Within HSE06, K2AuBr5 (C2/m) (remark: doubtful) is found to have a hole mass (harmonic mean over directions) of 0.453 m_e.

Li$_{3}$AsSSe$_{3}$ (Cm) was studied in vdW-DF-cx, where its hole mass (harmonic mean over directions) equals 1.111 m_e.

GaKSe$_{2}$ (C2/c) was studied in PBEsol, where its hole mass (harmonic mean over directions) equals 0.948 m_e, its shear modulus (Hill average) equals 8.59 GPa, its Young's modulus (Hill average) equals 21.97 GPa, its Poisson's ratio (Hill average) equals 0.279, its longitudinal speed of sound in a polycrystal equals 2.715 km/s and its transverse speed of sound in a polycrystal equals 1.503 km/s.

CsRb2K2LiBi2 (R-3m) was studied in HSE06, where its hole mass (harmonic mean over directions) equals 0.844 m_e, its shear modulus (Hill average) equals 5.06 GPa, its Young's modulus (Hill average) equals 13.22 GPa, its elastic constant C11 equals 24.93 GPa, its elastic constant C12 equals 7.95 GPa and its elastic constant C13 equals 3.14 GPa.

SrCa3Al4O10 (P1) was studied in r2SCAN (remark: doubtful), where its hole mass (harmonic mean over directions) equals 1.326 m_e.

Within PBEsol, ZnCaSrAs$_{2}$ (Cmc2$_{1}$) is found to have a hole mass (harmonic mean over directions) of 0.231 m_e, a shear modulus (Hill average) of 31.44 GPa, a Young's modulus (Hill average) of 77.64 GPa, a Poisson's ratio (Hill average) of 0.235 and a longitudinal speed of sound in a polycrystal of 4.399 km/s.

Nb$_{2}$SbO$_{7}$F (Cmmm) was studied in SCAN+rVV10, where its hole mass (harmonic mean over directions) equals 2.177 m_e.

Hf2Zr3Se10 (C2/m) was studied in rVV10 (remark: doubtful: the gap is so narrow that the bands may be inverted), where its hole mass (harmonic mean over directions) equals 0.416 m_e.

Ag2ZnSiO4 (I-4) was studied in LDA, where its hole mass (harmonic mean over directions) equals 2.272 m_e.

Within PBEsol, Al2PBi (I-42d) is found to have a hole mass (harmonic mean over directions) of 0.202 m_e, a shear modulus (Hill average) of 32.64 GPa, a Young's modulus (Hill average) of 83.31 GPa, an elastic constant C11 of 92.14 GPa, an elastic constant C12 of 45.76 GPa and an elastic constant C13 of 48.41 GPa.

ordered Mg$_{0.4}$Hg$_{0.6}$Te$_{0.5}$S$_{0.3}$Se$_{0.2}$ (C2) was studied in r2SCAN, where its hole mass (harmonic mean over directions) equals 0.196 m_e and its energy of mixing from Mg2Hg3S4Se and Mg2Hg3Te4Se in the I-4m2 structure equals 33.16 meV/atom.

Within r2SCAN, ordered Zn$_{0.6}$Cd$_{0.2}$Hg$_{0.2}$Se$_{0.2}$Te$_{0.8}$ (Pm) is found to have a hole mass (harmonic mean over directions) of 0.173 m_e.